Computed values

bare InAs(110), band of the In-O stretch of O bonded to In and Mo (mixed with the skeletal bend at Mo bonded to As, Cl and two O; skeletal bend at In bonded to three As and O; one mode per cell) at the reacting site after the step MoO2Cl2 → MoO2Cl* + Cl*, A_cell = 1.6 nm² by PBEsol (remark: not checked against measurements; the product may have lower forms; rough, from few k-points) → IR intensity per cell summed over both in-plane directions 67 km/mol
OH-terminated α-cristobalite SiO2(101) with 4.9 single Si-OH groups per nm², band of the symmetric Si-C stretch of CH3 bonded to Si (mixed with the symmetric Si-O stretch of O bonded to two Si; one mode per cell) at the reacting site before the step O-SiMe3* + SiH(NMe2)3 → O-SiH(NMe2)2* + SiMe3(NMe2) (earlier: SiMe3(NMe2) binds at O-H and loses NMe2 as HNMe2), A_cell = 1.6 nm² by rev-vdW-DF2 (remark: not checked against measurements; less sure, as it couples to atoms that were held) → absolute IR intensity A per cell (E-field perpendicular to the surface) 5.1 km/mol
a-InGaZnO4 surface at a coverage of 6.9 OH/nm², band of the antisymmetric C-H stretch of CH3 bonded to N (the higher in wavenumber of 2 such; 2 modes per cell) at the reacting site before the step O-H* + O-SiMe2(NMe2)* → (O)2SiMe2* + HNMe2 (earlier: SiMe2(NMe2)2 binds at O-H and loses NMe2 as HNMe2), A_cell = 1.2 nm² by rev-vdW-DF2 (remark: not checked against measurements; one small patch, and a learned potential made the glass) → absolute IR intensity A per cell (E-field perpendicular to the surface) 2.1 km/mol
clean Ir(111), band of the antisymmetric C-H stretch of CH3 bonded to Pt (6 modes per cell) at the reacting site after the step Pt(MeCp)Me3 → C9H15Pt* + H* (Pt(MeCp)Me3 dissociates at a C-H bond of the ring's methyl), A_cell = 1.0 nm² by PBEsol (remark: not checked against measurements; the product may have lower forms) → absolute IR intensity A per cell (E-field perpendicular to the surface) 34 km/mol
bare Ru(0001), band of the bend of CH bonded to two C and Ru (mixed with the C-C stretch of CH bonded to two C and Ru; the 3rd highest in wavenumber of 7 such; one mode per cell) at the reacting site after the step C5H5* → C5H4* + H* (earlier: Cp is adsorbed alone), 1.0 nm² cell by r2SCAN+rVV10 (remark: not checked against measurements; the product may have lower forms) → absolute IR intensity A per cell (E-field perpendicular to the surface) 0.1 km/mol
Si(100)-(2×1), with one NH2 and one H on each dimer, and every NH2 on the same side of the row, band of the bend of SiH bonded to three Si (4 modes per cell) at the reacting site before the step N-H* + MoO2Cl2 → N-MoO2Cl* + HCl, 1.2 nm² cell by r2SCAN+rVV10 (remark: not checked against measurements) → absolute IR intensity A per cell (E-field perpendicular to the surface) 0.6 km/mol
Si0.5Ge0.5(100), with OH on each dimer's Si and H on its Ge, on alternate sides of the row, band of the Si-O stretch of OH bonded to Si (mixed with the motion of the slab's own bonds; bend of OH bonded to Si; 2 modes per cell) at the reacting site after the step O-H* + HfCl4 → O-HfCl3* + HCl, 1.2 nm² cell by r2SCAN+rVV10 (remark: not checked against measurements; one random arrangement of the alloy; the product may have lower forms) → absolute IR intensity A per cell (E-field perpendicular to the surface) 0.1 km/mol
hydroxylated m-HfO2(001) (7.6 μ-OH per nm²), band of the Hf-O stretch of OH bonded to two Hf (mixed with the antisymmetric Hf-O stretch of O bonded to three Hf; bend of OH bonded to two Hf; one mode per cell) at the reacting site before the step O-H* + (O)2HfCl2* → (O)3HfCl* + HCl (earlier: HfCl4 binds at O-H and loses Cl as HCl, then the grafted group loses Cl as HCl to another O-H; one surface proton had also moved), A_cell = 1.1 nm² by rev-vdW-DF2 (remark: not checked against measurements; less sure, as it couples to atoms that were held) → absolute IR intensity A per cell (E-field perpendicular to the surface) 15 km/mol
β-Si3N4(0001) functionalized with NH2 at 6.0/nm² and NH at 6.0/nm², band of the rock of NH2 bonded to Si (one mode per cell) at the reacting site before the step N-H* + N-HfCl3* → (N)2HfCl2* + HCl (earlier: HfCl4 binds at N-H and loses Cl as HCl), A_cell = 1.5 nm² by r2SCAN+rVV10 (remark: not checked against measurements; less sure, as it couples to atoms that were held) → absolute IR intensity A per cell (E-field perpendicular to the surface) 0.9 km/mol
Co(0001), with a full layer of H in fcc hollows, band of the up-and-down vibration of H bonded to three Co (mixed with the in-plane vibration of H bonded to three Co; 16 modes per cell), A_cell = 0.8 nm² by r2SCAN+rVV10 (remark: not checked against measurements) → absolute IR intensity A per cell (E-field perpendicular to the surface) 5.3 km/mol
AlN(10-10) surface with each top-layer Al capped by one NH2 and each top-layer N by one H, band of the bend of NH bonded to Al and Hf (mixed with the rock of NH2 bonded to Al; the lower in wavenumber of 2 such; one mode per cell) at the reacting site after the step N-H* + Hf(NMe2)4 → N-Hf(NMe2)3* + HNMe2, A_cell = 0.9 nm² by PBEsol (remark: not checked against measurements; the product may have lower forms; rough, from few k-points) → IR intensity per cell summed over both in-plane directions 33 km/mol
hydroxylated α-Al2O3(0001), with 15.3 bridging OH per nm², band of the O-H stretch of hydrogen-bonded OH bonded to two Al and Zn (the lower in wavenumber of 2 such; one mode per cell) at the reacting site after the step O-SiMe3* + ZnEt2 → O-ZnEt* + SiMe3Et (earlier: SiMe3(NMe2) binds at O-H and loses NMe2 as HNMe2), 1.4 nm² cell by PBEsol (remark: not checked against measurements; another conformer than in r2SCAN+rVV10; the product may have lower forms) → absolute IR intensity A per cell (E-field perpendicular to the surface) 1.8 km/mol